r²SCAN run on Ba2Cu3PdSb4 [P-4m2, no. 115] finished: average Ba Bader charge = 1.28 e, average Pd Bader charge = -0.55 e, average Cu Bader charge = -0.10 e, average Sb Bader charge = -0.42 e
r²SCAN run on AlH3O3 [P2_12_12_1, no. 19] finished: K/μ = 1.07, longitudinal sound velocity = 9.01 km s⁻¹, shear-wave speed cs = 5.82 km s⁻¹, mean acoustic wave velocity = 6.39 km s⁻¹, Debye temp. = 1009 K, κph,min = 3.2 W/(m·K)
r²SCAN run on CrNb2V3 [R-3m, no. 166] finished: abs(CQ) for V = 1.96 MHz, V NQR frequency ν_NQR (highest line) = 0.417 MHz, Vzz at the Cr nucleus = 2.21 ×10²¹ V/m², EFG asymmetry parameter η at the Cr site = 0.00, abs(CQ) for Cr = 8.00 MHz, Cr NQR frequency ν_NQR (highest line) = 4.00 MHz
r²SCAN run on AlF5Tl2 [Cmcm, no. 63] finished: hole mass parallel to the c-axis = 0.50 mₑ, mh* (∥ b) = 2.5 mₑ, hole effective mass along a = 2.5 mₑ
r2SCAN+rVV10 run on AsEu2Rb2Sb [P4mm, no. 99] finished: CBM effective mass = 1.20 mₑ
r²SCAN run on CuHf3Pt12 [P4/mmm, no. 123] finished: unscreened free-carrier plasma energy ħω_p = 3.36 eV, minimum Drude plasma frequency over polarization directions = 2.15 eV, solar energy absorption of an opaque layer = 43 %, light transmittance τv of a 10 nm layer = 13 %, width of the photon-energy range with hyperbolic dispersion = 0.00 eV, mean ε2 over 800–2500 nm (interband only, no Drude term) = 29
r²SCAN run on BaMg11Au [C2/m] finished: average Ba Bader charge = 1.00 e, average Au Bader charge = -4.65 e
r²SCAN run on O6PdSrY2 [P2_1/c, no. 14] finished: minimum palladium–oxygen bond distance d_min = 1.98 Å, minimum yttrium–oxygen bond distance d_min = 2.23 Å, minimum strontium–oxygen bond distance d_min = 2.31 Å
r2SCAN+rVV10 shifted to the HSE06 gap run on Br4PbSn [C2/m, no. 12] finished: absorption threshold for vertical transitions at α = 1 μm⁻¹ = 3.14 eV, theoretical offset of the absorption onset above the band gap = 0.44 eV, absorption threshold for vertical transitions at α = 10 μm⁻¹ = 3.89 eV, direct absorption coefficient at 589 nm = 0.00 per μm, theoretical maximum power conversion efficiency of a 0.5 μm thick solar cell from direct absorption = 3.6 %
r²SCAN run on Au3Cs4K3O2 [Immm, no. 71] finished: average volume per atom = 36.3 Å³ per atom
r2SCAN+rVV10 run on Ca7LaN3 [P3m1, no. 156] finished: Vzz at the La nucleus = -7.90 ×10²¹ V/m², EFG asymmetry parameter η at the La site = 0.00, abs(CQ) for La = 39.4 MHz, La NQR frequency ν_NQR (highest line) = 8.44 MHz, Vzz at the N nucleus = -1.13 ×10²¹ V/m², EFG asymmetry parameter η at the N site = 0.08
r²SCAN run on Ba4FeO12Os2 [R-3m, no. 166] (remark: metallic, and in good metals electrons carry most of the heat) finished: K/μ = 2.04, longitudinal sound velocity = 5.05 km s⁻¹, shear-wave speed cs = 2.75 km s⁻¹, mean acoustic wave velocity = 3.07 km s⁻¹, Debye temp. = 383 K, κph,min = 1.0 W/(m·K)
r²SCAN run on AgSiZr [P-6m2, no. 187] finished: interband imaginary permittivity ε″ at 0.5 eV = 22, interband imaginary permittivity ε″ at 0.75 eV = 25, interband imaginary permittivity ε″ at 1 eV = 32, interband imaginary permittivity ε″ at 1.25 eV = 42, interband imaginary permittivity ε″ at 1.5 eV = 31, interband imaginary permittivity ε″ at 2 eV = 19
r²SCAN run on Li3S8Sc3Zr [R-3m, no. 166] finished: average Li Bader charge = 0.91 e, average Sc Bader charge = 1.88 e, average Zr Bader charge = 2.22 e, average S Bader charge = -1.32 e
r²SCAN run on TiNbNi [Fmmm] finished: average Bader volume per Ti atom = 11.2 Å^3, average Bader volume per Nb atom = 18.1 Å^3, average Bader volume per Ni atom = 15.8 Å^3
r2SCAN+rVV10 run on As2Se2Te [R3m, no. 160] finished: energy separation ΔE to the next valence band = 0.26 eV